First-principles data

At the r2SCAN level, ScSb3S6 (space group No. 11) shows a density of 3.93 g/cm³, an energy above competing phases of 29 meV/atom and a cohesive energy of 3.69 eV/atom.

At the r2SCAN level, intermetallic V2Ni (space group No. 139) shows a density of 7.05 g/cm³, a cohesive energy of 4.70 eV/atom and a states at Fermi level of 0.60 per eV per atom.

At the r²SCAN+rVV10 level, TcClF3 (space group No. 14) shows a density of 3.75 g/cm³, an energy above competing phases of 22 meV/atom and a cohesive energy of 4.15 eV/atom.

According to r2SCAN, SrCu2F6 (strontium copper fluoride) (space group No. 12) has a density of 4.24 g/cm³, an energy above competing phases of 41 meV/atom and a cohesive energy of 4.26 eV/atom.